MACE-MPA-0 (machine-learned potential) predicts that Ba2FeLaO6 (Fm-3m) (remark: not the ground state) has a volume of 15.3 Å³ per atom.

WC predicts that Au3Ca2Sr (P4/mmm) has a volume of 24.1 Å³ per atom.

PBEsol gives AgAs2Se2Tl3 (P-4m2) a volume of 29.4 Å³ per atom.

HSE06 predicts that Bi3Fe2Pd2SbZr4 (C2) has a volume of 20.6 Å³ per atom.